{"compound": "t-phase ZrO2 (P42/nmc) with 3.12% Be (cation-site basis) and 1.56% compensating O vacancies (O-site basis)", "system": "epitaxially strained to the (001) plane of the polar phase at 0% biaxial strain, in its own lowest-energy orientation, single Zr31BeO63 SQS", "method": "DFT (LDA)", "remark": "the same calculation in r2SCAN+rVV10 missed its lab check", "mean static permittivity (at fixed strain)": 43.1, "static permittivity normal to the film (at fixed strain, with its fourfold axis in the film's plane)": 51.9, "lowest principal static permittivity (at fixed strain)": 20.5, "middle principal static permittivity (at fixed strain)": 45.5, "highest principal static permittivity (at fixed strain)": 63.4}
{"compound": "ZrO2 with the monoclinic P21/c structure and dual cation substitution by Y (3.12%) and Ta (3.12%)", "system": "stress-free, Zr30YTaO64 SQS supercell, one configuration", "method": "DFT-PBEsol", "mean static permittivity (at fixed strain)": 20.8, "lowest principal static permittivity (at fixed strain)": 16.9, "middle principal static permittivity (at fixed strain)": 21.7, "highest principal static permittivity (at fixed strain)": 23.7}
{"compound": "rutile TiO2 with 1 Al for Ti and 1 P for Ti in 16 formula units", "system": "lowest arrangement found, stress-free, space group P1, the ideal rutile cell's axes a ≤ b, single domain at 0 K and fixed strain", "method": "r2SCAN+rVV10 with PBEsol's Born charges and ε∞", "remark": "this method missed its lab check; the rutile cell can't hold a distortion that may lower it; the cell is polar, so this may be a frozen ferroelectric's response; undoped rutile TiO2 comes out much too soft", "mean static permittivity": 132, "static permittivity along a": 120, "static permittivity along b": 115, "static permittivity along c": 161}
{"compound": "TiO2 (rutile phase, 8-f.u. supercell, 1 Ti replaced with Si)", "system": "(110) film coherently strained to IrO2, space group Cm, ideal rutile axes with a ≤ b, single domain, constant strain, T = 0 K", "method": "DFT (LDA)", "remark": "the same calculation in r2SCAN+rVV10 missed its lab check; for one orientation of the dopants; the cell is polar, so this may be a frozen ferroelectric's response; undoped rutile TiO2 comes out much too soft", "mean static permittivity": 54.7, "static permittivity normal to the film": 61.6, "static permittivity along a": 59.8, "static permittivity along b": 59.8, "static permittivity along c": 44.3}
{"compound": "Ca-doped m-ZrO2 (P21/c), 3.12 cat% Ca, with 1.56% compensating O vacancies", "system": "epitaxially strained to the (111) plane of the polar phase at +1% biaxial strain, in its own lowest-energy orientation, single Zr31CaO63 SQS", "method": "DFT-PBEsol", "remark": "not checked against measurements", "mean static permittivity (at fixed strain)": 21.8, "static permittivity normal to the film (at fixed strain, with its long axis at about 55° to the film's normal, its twofold axis at about 55° to the film's normal and the normal within its obtuse angle)": 23.2, "mean optical permittivity": 5.42, "lowest principal static permittivity (at fixed strain)": 19.1, "middle principal static permittivity (at fixed strain)": 22.4, "highest principal static permittivity (at fixed strain)": 23.8}
{"compound": "HfO2:Ti (Pca2₁, Ti on 18.8% of cation sites)", "system": "stress-free, Hf26Ti6O64 SQS supercell, one configuration", "method": "DFT (LDA)", "mean static permittivity (at fixed strain)": 26.2, "static permittivity along the long axis a (at fixed strain)": 23.7, "static permittivity along b (at fixed strain)": 29.7, "static permittivity along the polar axis c (at fixed strain)": 25.3}
{"compound": "vacancy-compensated Sc-doped Pca2₁ ZrO2, Sc on 6.25% of cation sites and vacancies on 1.56% of O sites", "system": "(111) thin film under -2% biaxial strain, one quasirandom Zr30Sc2O63 supercell", "method": "r2SCAN+rVV10", "remark": "not checked against measurements", "mean static permittivity (at fixed strain)": 23.7, "static permittivity normal to the film (at fixed strain)": 24.3, "mean optical permittivity": 5.01, "static permittivity along the long axis a (at fixed strain)": 20.1, "static permittivity along b (at fixed strain)": 24.2, "static permittivity along the polar axis c (at fixed strain)": 26.9}
{"compound": "rutile TiO2 with 2 La_Ti and 1 V_O per 8-f.u. cell", "system": "lowest-energy configuration found, (001) film under +2% biaxial strain, space group P1, ideal rutile axes with a ≤ b, single domain, constant strain, 0 K", "method": "DFT (LDA)", "remark": "the same calculation in r2SCAN+rVV10 missed its lab check; the rutile cell is partly reconstructed; undoped rutile TiO2 comes out much too soft", "mean static permittivity": 27.7, "static permittivity normal to the film": 30.5, "static permittivity along a": 25.6, "static permittivity along b": 26.8, "static permittivity along c": 30.7}
{"compound": "ZrO2:Ti (Pca2₁, Ti on 6.25% of cation sites)", "system": "(001) thin film under -3% biaxial strain, one quasirandom Zr30Ti2O64 supercell", "method": "DFT-PBEsol", "remark": "not checked against measurements", "mean static permittivity (at fixed strain)": 25.5, "static permittivity normal to the film (at fixed strain)": 27.8, "mean optical permittivity": 5.68, "static permittivity along the long axis a (at fixed strain)": 22.0, "static permittivity along b (at fixed strain)": 26.7, "static permittivity along the polar axis c (at fixed strain)": 27.8}
{"compound": "t-phase ZrO2 (P42/nmc) with 6.25% Gd (cation-site basis) and 1.56% compensating O vacancies (O-site basis)", "system": "epitaxially strained to the (111) plane of the polar phase at -2% biaxial strain, in its own lowest-energy orientation, single Zr30Gd2O63 SQS", "method": "DFT-PBEsol", "remark": "the same calculation in r2SCAN+rVV10 missed its lab check", "mean static permittivity (at fixed strain)": 37.9, "static permittivity normal to the film (at fixed strain, with its fourfold axis at about 55° to the film's normal)": 43.6, "lowest principal static permittivity (at fixed strain)": 22.2, "middle principal static permittivity (at fixed strain)": 39.0, "highest principal static permittivity (at fixed strain)": 52.5}
{"compound": "tetragonal (P42/nmc) Hf0.5Zr0.5O2 with Al on 3.12% of the cation sites, Y on 3.12% of the cation sites and compensating vacancies on 1.56% of the O sites", "system": "stress-free, one quasi-random Hf15Zr15AlYO63 cell", "method": "r2SCAN+rVV10", "remark": "this method missed its lab check; the tetragonal cell is distorted, and is tetragonal only on average", "mean static permittivity (at fixed strain)": 42.7, "lowest principal static permittivity (at fixed strain)": 19.2, "middle principal static permittivity (at fixed strain)": 40.4, "highest principal static permittivity (at fixed strain)": 68.4}
{"compound": "tetragonal (P42/nmc) ZrO2 with Gd on 6.25% of the cation sites, Si on 3.12% of the cation sites and compensating vacancies on 1.56% of the O sites", "system": "stress-free, one quasi-random Zr29Gd2SiO63 cell", "method": "DFT-HSE06", "remark": "the same calculation in r2SCAN+rVV10 missed its lab check", "mean static permittivity (at fixed strain)": 35.3, "lowest principal static permittivity (at fixed strain)": 21.5, "middle principal static permittivity (at fixed strain)": 41.3, "highest principal static permittivity (at fixed strain)": 43.1}
{"compound": "Er-doped m-Hf0.5Zr0.5O2 (P21/c), 6.25 cat% Er, with 1.56% compensating O vacancies", "system": "stress-free, Hf15Zr15Er2O63 SQS supercell, one configuration", "method": "DFT (LDA)", "mean static permittivity (at fixed strain)": 18.0, "lowest principal static permittivity (at fixed strain)": 15.2, "middle principal static permittivity (at fixed strain)": 18.6, "highest principal static permittivity (at fixed strain)": 20.2}
{"compound": "polar orthorhombic (Pca21) ZrO2 with La on 12.5% of the cation sites and compensating vacancies on 3.12% of the O sites", "system": "(111) film at 0% biaxial strain, one quasi-random Zr28La4O62 cell", "method": "DFT-r2SCAN", "remark": "not checked against measurements; the polar phase is strongly distorted", "mean static permittivity (at fixed strain)": 30.8, "static permittivity normal to the film (at fixed strain)": 27.9, "mean optical permittivity": 4.91, "static permittivity along the long axis a (at fixed strain)": 24.3, "static permittivity along b (at fixed strain)": 32.2, "static permittivity along the polar axis c (at fixed strain)": 35.8}
{"compound": "scandium and niobium co-doped tetragonal-phase ZrO2 (P42/nmc), at 12.5% and 12.5% of cation sites, respectively", "system": "stress-free, Zr24Sc4Nb4O64 SQS supercell, one configuration", "method": "DFT-HSE06", "remark": "the same calculation in r2SCAN+rVV10 missed its lab check", "mean static permittivity (at fixed strain)": 53.8, "lowest principal static permittivity (at fixed strain)": 19.7, "middle principal static permittivity (at fixed strain)": 54.1, "highest principal static permittivity (at fixed strain)": 87.7}
{"compound": "t-phase Hf0.5Zr0.5O2 (P42/nmc) with 3.12% Zn (cation-site basis) and 1.56% compensating O vacancies (O-site basis)", "system": "epitaxially strained to the (001) plane of the polar phase at -2% biaxial strain, in its own lowest-energy orientation, single Zr16Hf15ZnO63 SQS", "method": "DFT-r2SCAN", "remark": "the same calculation in r2SCAN+rVV10 missed its lab check; the tetragonal cell is distorted, and is tetragonal only on average; functionals disagree widely", "mean static permittivity (at fixed strain)": 26.1, "static permittivity normal to the film (at fixed strain, with its fourfold axis along the film's normal)": 19.1, "lowest principal static permittivity (at fixed strain)": 19.0, "middle principal static permittivity (at fixed strain)": 29.5, "highest principal static permittivity (at fixed strain)": 29.7}